formula & space group & system & functional & remark & result \\
\hline
gas-phase dissociation GeH2(thf)⁻ (in loosely held pieces) → GeH2⁻ + THF & - & thf: tetrahydrofuran & ωB97M-V//ωB97X-D3(BJ) & not checked against measurements & dissociation energy at 0 K 0.31 eV \\
reaction NiCl(OH)(g) + e⁻ → Ni(OH)⁺(g) + Cl(g) + 2e⁻ & - & - & PBE0-D3(BJ)//ωB97X-D3(BJ) & not checked against measurements & thermodynamic threshold (T = 0 K) 12.56 eV \\
B-doped Σ5 (310)[001] symmetric tilt grain boundary of bcc Mo & - & one solute per 0.78 nm² of boundary area & RPBE & only its sign in r2SCAN was checked against measurements & Rice-Wang embrittlement energy per solute atom, signed negative for embrittlers and positive for cohesion enhancers, solute at its lowest-energy site on either fracture surface 0.46 eV \\
gaseous BH2Br & - & name: bromoborane & PBE0-D3(BJ)//ωB97X-D3(BJ) & - & vertical IP 10.71 eV; adiabatic ionization energy 10.63 eV \\
In & I4/mmm, #139 & - & PBEsol + Boltzmann transport & - & ρ_a(295 K), phonon-limited 7.01 μΩ cm; phonon-limited electrical resistivity along c at 295 K 7.08 μΩ cm; directionally averaged electron-phonon resistivity at 295 K 7.04 μΩ cm \\
CF3COOH adsorbed on W(110), with half a layer of O in threefold hollows (2×1) & - & coverage 0.88 per nm², intact & r²SCAN+rVV10 & not checked against measurements & ΔE_ads (negative means binding) -1.52 eV \\
gas-phase dissociation ZrMe4 → ZrMe3 + CH3 & - & - & r²SCAN-D4//ωB97X-D3(BJ) & not checked against measurements & bond strength (BDE, 0 K) 2.99 eV \\
missing O atom near the interface of an Al2O3 film on Ge(001) & - & 0.4 Å into the amorphous Al2O3 from interface 1, the upper (001) face of Ge against Al2O3, total charge 0, reaction: among the atoms of the O vacancy + H2, a step that breaks Ge-H, Ge-H and Al-O and forms Ge-H, Ge-H, Ge-O, O-Al, Al-O and Al-H & HISS + transition-state theory with a kT/h prefactor & one path at one site in one model; a more direct path may be much lower; not checked against measurements & base-10 logarithm of the zero-point-corrected forward rate in s⁻¹ at 125 °C -6.4; base-10 logarithm of the zero-point-corrected forward rate in s⁻¹ at 400 °C 1.7; zero-point-corrected log10 of the reverse reaction rate in s⁻¹ at 125 °C 3.1; zero-point-corrected log10 of the reverse reaction rate in s⁻¹ at 400 °C 7.3 \\
gas-phase reaction Ti(NMe2)3 → Ti(NMe2)2 + NMe2 & - & - & a collision-limit estimate on ωB97M(2)//PBE0-D3(BJ) & not checked against measurements & log10 of an upper bound on the high-pressure rate constant in s⁻¹ at 200 °C -19.6; log10 of an upper bound on the high-pressure rate constant in s⁻¹ at 300 °C -12.8; log10 of an upper bound on the high-pressure rate constant in s⁻¹ at 400 °C -8.0 \\
(2×2)-O/Ru(0001) with 1/4 ML of O at hcp sites & - & tricarbonyl(2,3-dimethylbutadiene)ruthenium adsorbed, in-plane cell area 1.01 nm², pressure of the gas 10 Pa & transition-state theory on rev-vdW-DF2//r²SCAN+rVV10 & not checked against measurements & log10 θ_eq of the intact molecule at 250 °C, neglecting reactions 0.0 \\
gas-phase dissociation WO2(OEt)2 → WO2(OEt) + OEt & - & - & ωB97M-V//ωB97X-D3(BJ) & not checked against measurements; a structure keeps a stray imaginary mode & bond strength (BDE, 0 K) 4.52 eV \\
amorphous In-Ga-Zn oxide (In:Ga:Zn = 2:1:2) & - & O atom (bonded to 2 In and 1 Zn; 3.83 Å from the defect) at interstitial H (charge -1; as H on metal; nearest metals Zn at 1.7 Å, Zn at 1.7 Å, In at 2.7 Å, In at 3.2 Å and Zn at 3.4 Å) & LAK on r²SCAN geometries & such values missed their lab check; a learned potential made the glass; usually not the lowest form at this charge; the sign means little, as η is near 1 & NQCC C_Q for ¹⁷O -3.50 MHz \\
Ta(NMe2)5 adsorbed on fluorinated monoclinic ZrO2(-111), with 18.0 F per nm² & - & adsorbed without dissociation, 0.75/nm² & r²SCAN+rVV10 & the surface is metastable, as it has a lower form; a bond of the surface opens & slab deformation energy 5.21 eV; ΔE_def of the adsorbate 2.16 eV; interaction energy of the strained adsorbate and surface in the distortion/interaction analysis -9.06 eV; adsorption energy contribution from nonlocal vdW correlation -0.66 eV \\
gaseous IrO2Br2 & - & name: dibromodioxoiridium & CCSD(T)//ωB97X-D3(BJ) & not checked against measurements; spin-contaminated & vertical detachment energy of the anion 5.35 eV \\
fluorinated m-HfO2(-111) with 18.3 F/nm² & - & reaction Hf* + 4 F* + 4 NH3(g) → Hf vacancy + Hf(NH2)4(g) + 4 HF(g) at a top Hf atom (originally bonded to already come out onto the surface, 6.3 Å from its site, and has 6 F), restructured surface, 1.31 nm² supercell & r²SCAN+rVV10 & this method missed its lab check on which materials etch; the surface has many rebuilt forms, and lower ones may exist; the surface is metastable, as it has a lower form & overall reaction energy, normalized per atom removed 7.90 eV \\
SiBrI* → SiI* + Br* on the Si-terminated tetragonal WSi2(112) surface & - & - & rev-vdW-DF2 & this method missed its lab check & intrinsic activation energy of the surface step, from the adsorbed reactant 0.25 eV \\
gaseous VOF & - & name: fluorooxovanadium & ωB97M-V//ωB97X-D3(BJ) & the singlet is spin-contaminated, so the true gap is probably about twice this & electronic energy difference (singlet minus triplet) 0.41 eV \\
product complex of the gas-phase ligand exchange Cu(dmap)2 + AlH3 → CuH(dmap) + AlH2(dmap) & - & doublet; dmap: 1-dimethylamino-2-propoxide & ωB97M-V//ωB97X-D3(BJ) & not checked against measurements & H(298 K) − ΣH(free reactants, 298 K) -277.2 kJ mol⁻¹ \\
Au(H2O)2+ + C5H7O2- = Au(C5H7O2)(H2O) + H2O (aqueous) & - & ligand, in any protonation state: acetylacetonate & DLPNO-CCSD(T)/CBS//B3LYP-D4 plus ωB97M-V/SMD solvation with no outer waters & the same calculation in ωB97M-V/SMD missed its lab check; the method's mean absolute error on like measurements is 9.5 log units & log₁₀ K_bind (25 °C) 22.8 \\
SiO2 glass & - & reaction Si-O + H2S → Si-SH + H-O of one molecule with one Si-O bond, for one 1.63 Å Si–O bond chosen for its low-energy transition state, attacked Si coordinated by 4 O, leaving O by 2 Si, Si–O–Si angle 117° & transition-state theory on r²SCAN+rVV10 & not checked against measurements; a learned potential made the glass; no tunnelling or back reaction & decadic logarithm of the kinetic prefactor in s⁻¹ with the zero-point vibrational term at 25 °C 13.9; log10 of the rate constant in s⁻¹ from the pre-reaction complex at 400 °C 2.7; log10(r/s⁻¹) for the per-bond rate r at 400 °C and an equilibrium gas pressure of 1 bar -3.3; decadic logarithm of the kinetic prefactor in s⁻¹ with the zero-point vibrational term at 400 °C 13.1; log10 of the rate constant in s⁻¹ from the pre-reaction complex at 900 °C 6.9; log10(r/s⁻¹) for the per-bond rate r at 900 °C and an equilibrium gas pressure of 1 bar 0.5 \\
bixbyite In2O3 & Ia-3, #206 & N_O-F_i, charge -1, spin 1/2, about C1 symmetry, nucleus: N with 3 In at 2.13 to 2.19 Å, part of the defect and with the most spin & HSE06 & a lower, rearranged state exists & ¹⁴N Fermi contact hyperfine constant 23.4 MHz; ¹⁴N anisotropic hyperfine constant b (A∥ = a + 2b) 36.9 MHz; quadrupolar coupling constant C_Q for nitrogen-14 5.29 MHz; asymmetry of the EFG tensor 0.06; site spin magnetisation (Voronoi-cell integration) 0.849 electrons; local s-channel spin population (PAW-sphere projection) 0.019 electrons \\
reaction SiClN(CH3)2* → N(CH3)2* + SiCl* on Si/Ti-terminated C54-TiSi2(131) (axes a < b < c) & - & - & harmonic transition-state theory on optB88-vdW//rev-vdW-DF2 & the same calculation in rev-vdW-DF2 missed its lab check on barriers; only an estimate, as no saddle converged; a reactant or product has no intact minimum & log10 k_b (s⁻¹ per site, unit coverages) at 300 °C 10.0 \\
SO2Cl2 adsorbed on hydroxylated α-Al2O3(0001), with 15.3 bridging OH per nm² & - & coverage 0.73 per nm², intact & ωB97M-V//r²SCAN+rVV10 & not checked against measurements & ΔE_ads (negative means binding) -0.54 eV \\
amorphous In-Ga-Zn oxide (In:Ga:Zn = 4:1:1) & - & O atom (neighbours In at 2.16 Å (which has 6 O), In at 2.17 Å (6 O), In at 2.25 Å (5 O), In at 2.45 Å (6 O)), defect-free, quenched sample 3 & LAK ΔSCF on r²SCAN geometries & not checked against measurements; a learned potential made the glass & O 1s XPS binding energy shift vs. the mean over O atoms in the defect-free film -0.17 eV \\
gas-phase reaction Si(NHMe)4 → SiH(NHMe)3 + HN=CH2 & - & - & ωB97M(2)//PBE0-D3(BJ) & not checked against measurements & ΔH_298K for the reaction 178.4 kJ mol⁻¹ \\
wz-AlN with Ge and compensating vacancies on 18.8% and 6.25% of the cation lattice sites, respectively & - & stress-free, Al36Ge9N48 SQS supercell, one configuration & HSE06 & the same calculation in r2SCAN+rVV10 missed its lab check & high-frequency dielectric constant perpendicular to the c axis 4.29; out-of-plane optical dielectric constant (parallel to c) 4.44 \\
gas-phase ion-pair formation e⁻ + ZrMeCl → ZrMe⁺ + Cl⁻ + e⁻ & - & - & CCSD(T)//ωB97X-D3(BJ) & not checked against measurements; a ground state's spin is unsure & thermodynamic threshold (T = 0 K) 7.84 eV \\
CoSi2 & Fm-3m, #225 & Mo_Co center & PBEsol on r²SCAN geometries & not checked against measurements & Mo impurity formation energy, referenced to bulk Mo and bulk Co 2.89 eV \\
HF2⁻-induced Si–O bond scission in Si(CH3)3–OSiH3 (low-k OSG cluster model) in aqueous solution & - & 3 added explicit waters, c(etchant) = 1 mol/L, along the associative path & ωB97M-V/SMD//B3LYP-D4 & this method missed its lab check; the change with temperature is unreliable & free energy of activation ΔG_act (80 °C, max. rise from reactants or any prior minimum) 90.7 kJ mol⁻¹; log10 of the reaction rate per bond in 1/s from the Eyring equation at 80 °C with 1 M etchant -0.6 \\
vacuum-separated Hf0.5Zr0.5O2 (001) slab containing 6 cation planes and constructed from the tetragonal structure (space group P42/nmc) & - & planes indexed in a 3.6 × 3.6 × 5.2 Å lattice, alternating hafnium and zirconium planes, NH replacing oxygen at 2 site(s) per 26 Å² on each face & HSE06 on r²SCAN+rVV10 geometries & not checked against measurements; it may have no barrier to the lower form; sensitive to the arrangement of H; only metastable; the k-mesh can miss a band edge & electron affinity from the bulk CBM, averaged over both surfaces 1.16 eV \\
mixed H/Cl-terminated Si(100)-(2×1), made from the one-H-per-dimer-atom surface by replacing 6.8 H per nm² with Cl & - & surface area of 1.18 nm² per cell & rev-vdW-DF2//r²SCAN+rVV10 & r2SCAN+rVV10 missed its lab check on level shifts & surface-modification-induced change in vacuum level relative to the electrostatic potential at the slab center 1.02 eV \\
polar orthorhombic (Pca21) HfO2 with Ce on 6.25% of the cation sites & - & (111) film at +1% biaxial strain, one quasi-random Hf30Ce2O64 cell & LDA & not checked against measurements & mean static k value at fixed strain 23.3; out-of-plane static relative permittivity of the film, strain-clamped 22.6; mean optical dielectric constant 5.33; static dielectric constant for E ∥ a (long axis), clamped cell 20.6; constant-strain static dielectric constant, b-axis component 25.7; ε_cc(0) at fixed strain, c being the polar axis 23.5 \\